First-principles data

* Zr8Tc in C2/m, (201) surface: r2SCAN E_surf 1.70 J m⁻²
* HgTi2O5(1-11) in P-1: r2SCAN E_surf 0.67 J m⁻²
* MgCd3Si4As8 in P1, (120) surface: r2SCAN E_surf 0.59 J m⁻²
* FeNiSi2(010) in P2_1: r2SCAN E_surf 1.80 J m⁻²
* LiBa2GaP2Se in I-4m2, (118) surface: r2SCAN E_surf 0.59 J m⁻²
* LaPdBi in F-43m, (210) surface: r2SCAN E_surf 0.96 J m⁻²
* MgAl4Te7(010) in P1: r2SCAN E_surf 0.42 J m⁻²
* Y2PtO5(20-1) in C2/m: PBEsol E_surf 1.29 J m⁻²
* ScZr in R-3m, (0001) surface: r2SCAN+D4 E_surf 1.27 J m⁻²
* GaAsSe(01-15) in R-3m: r2SCAN+rVV10 E_surf 0.77 J m⁻²
* Y2BiO2(112) in Cmce: r2SCAN+rVV10 E_surf 1.08 J m⁻²
* Os2TiAl(112) in P4/mmm: r2SCAN E_surf 3.07 J m⁻²
* CaDy2Ta2WN6 in C2221, (011) surface: r2SCAN E_surf 2.07 J m⁻²
* Mg2SnGeSb4 in I-4, (114) surface: r2SCAN E_surf 0.57 J m⁻²
* Ag3SnGe3SiP6(010) in Fmm2: r2SCAN+rVV10 (remark: may be polar) E_surf 1.10 J m⁻²
* Cs2RbKHf2Mo2N8(111) in P2_1: r2SCAN (remark: may be polar) E_surf 1.11 J m⁻²
* Sr2Re2O9(111) in P4/nmm: PBEsol E_surf 0.39 J m⁻²
* Tm5As2S4 in P2/m, (100) surface: r2SCAN E_surf 0.95 J m⁻²
* Sr3Hg2H4(105) in I4/mmm: r2SCAN E_surf 0.47 J m⁻²
* rock salt tin arsenide(110) in Fm-3m: r2SCAN E_surf 0.51 J m⁻²
* SrPt2Ge2 in P21/c, (001) surface: r2SCAN E_surf 0.95 J m⁻²
* Pb2S5(201) in C2: r2SCAN+rVV10 E_surf 0.52 J m⁻²
* Ag2ScInS4 in Imma, (013) surface: r2SCAN (remark: perhaps lowered by a distortion) E_surf 0.49 J m⁻²
* Ta2Re4B3(011) in Ima2: r2SCAN+rVV10 E_surf 3.74 J m⁻²